Task: estimate the rev-vdW-DF2 result for Ni(CH3CH(CH2)NC(CH3)NCH(CH3)CH3)(iPr-amd) adsorbed on Ni/Si-terminated NiSi(010) (axes b < a < c) (iPr-amd: N,N'-diisopropylacetamidinate) (remark: the surface itself rearranges; some starts fell apart, so it may be short-lived).
Answer: maximum Ni-N bond length within the adsorbate 2.12 Å